Calculated properties

Task: estimate the HSE06 result for V_Ga near the HfO₂/GaN(0001) interface (GaN side of interface 1, the Ga-face (0001) of GaN facing HfO₂, 6.1 Å in, 4 N neighbours) (remark: one site in one model; not converged with the cell's size; this method missed its lab check).
Answer: (-1/-3) charge transition level above the VBM of GaN 1.72 eV, conduction band minimum of GaN minus the (-1/-3) charge transition level 1.49 eV, Fermi level above the amorphous HfO₂ VBM at which charge states -1 and -3 have equal formation energy 2.84 eV and energy from the -1/-3 transition level up to the amorphous HfO₂ CBM 2.71 eV